Simulation summary

HSE06+SOC predicts that n-type carriers in norsethite BaMgC2O6 (R-3c, #167) has a Seebeck coefficient at 900 K (doping 1e+18 per cm³) of -672 μV/K, a Seebeck coefficient at 900 K (doping 1e+19 per cm³) of -475 μV/K, a Seebeck coefficient at 900 K (doping 1e+20 per cm³) of -282 μV/K and a Seebeck coefficient at 900 K (doping 1e+21 per cm³) of -116 μV/K.